Computed values

## AlBN2 [R3m], biaxially strained by -2% in the (0001) plane
TPSS results
average electron effective mass: 0.42 m₀

## HfO8Zr3 [P-4m2], biaxially strained by +1.5% in the (001) plane
r2SCAN results
computed lowest direct bandgap: 4.463 eV

## CoGe2Ni [Pmc21]
AM05 results
electronic DOS in a window of about ±0.2 eV centered on the Fermi energy: 0.335 states/eV per atom

## Al4Cu15 [P4/mmm], biaxially strained by -2% in the (001) plane
EAM (force field) results
E_strain: 4.100 meV atom⁻¹
mean in-plane normal stress in the tension-positive convention: -2.792 GPa